Computed values

When ZnNi2F6 in P42/mnm is calculated with r2SCAN+U, the in-plane (ab) hole effective mass is 6.5 m_0 and the m$_{h}$* along c is 2.8 m_0.
When LiBa$_{2}$AlC$_{4}$N$_{8}$ in P2$_{1}$2$_{1}$2$_{1}$ is calculated with r²SCAN, the m$_{h}$* along a is 2.1 m_0, the m$_{h}$* along b is 2.8 m_0 and the m$_{h}$* along c is 25 m_0.
We ran r²SCAN on TcNa$_{4}$N$_{3}$ in Cc and found that its m$_{h}$* along c is 1.3 m_0, its m$_{h}$* along b is 4.2 m_0 and its effective hole mass m$_{h}$ along the reciprocal axis a* is 44 m_0.
We ran r2SCAN+U on ordered Ba$_{0.5}$Sr$_{0.5}$NiO$_{3}$ in P$\bar{6}$m2 and found that its in-plane (ab) hole effective mass is 4.5 m_0 and its m$_{h}$* along c is 4.2 m_0.
When C$_{10}$H$_{10}$Cl$_{2}$N$_{2}$OS in P$\bar{1}$ is calculated with r2SCAN+rVV10, the effective mass of holes at an angle of 28° to [10$\bar{1}$] is 15 m_0 and the effective mass of holes at an angle of 24° to [1$\bar{1}$1] is 24 m_0.
When Pd$_{3}$Ni$_{2}$O$_{8}$ in C2/m is calculated with r2SCAN+U, the out-of-plane hole effective mass (⊥ ab) is 1.8 m_0, the m$_{h}$* along a is 3.4 m_0 and the m$_{h}$* along b is 6.2 m_0.
When Ag5BiF8 in I-4 is calculated with r²SCAN, the in-plane (ab) hole effective mass is 11 m_0 and the m$_{h}$* along c is 20 m_0.
We ran r²SCAN on HgNaFrF$_{6}$ in P312 and found that its in-plane (ab) hole effective mass is 33 m_0.
We ran r2SCAN+rVV10 on C$_{8}$H$_{12}$NO$_{5}$PS$_{2}$ in P2$_{1}$/m and found that its m$_{h}$* along a is 5.8 m_0 and its m$_{h}$* along b is 9.3 m_0.
We ran r²SCAN on KAl(BH4)4 in Fddd and found that its m$_{h}$* along a is 2.0 m_0, its m$_{h}$* along b is 6.8 m_0 and its m$_{h}$* along c is 7.1 m_0.
We ran r2SCAN+rVV10 on InAtBr$_{2}$ in C2/m and found that its m$_{h}$* along [101] is 0.34 m_0, its m$_{h}$* along b is 1.9 m_0 and its effective mass of holes at an angle of 2° to [10$\bar{1}$] is 5.2 m_0.
We ran r2SCAN+rVV10 on PtP$_{2}$S$_{6}$ in R3 and found that its in-plane (ab) hole effective mass is 2.2 m_0 and its m$_{h}$* along c is 3.5 m_0.